{"formula": "Mg2B2O5", "sg": "P21/c", "xc": "DFT-HSE06", "theoretical electronic band gap [eV]": 7.21}
{"formula": "RaAg6F12", "sg": "R-3m, No. 166", "xc": "DFT-HSE06", "largest magnitude of the magnetisation integrated over one Ag-centred atomic sphere [μB]": 0.52, "largest magnitude of the magnetisation integrated over one F-centred atomic sphere [μB]": 0.13}
{"formula": "VMo", "sg": "Imma", "xc": "DFT-r2SCAN", "formation enthalpy [eV/atom]": -0.13}
{"formula": "Ta3VMn2", "sg": "P4/mmm, No. 123", "xc": "DFT-r2SCAN", "maximum sphere-projected spin moment [μB]": 0.59}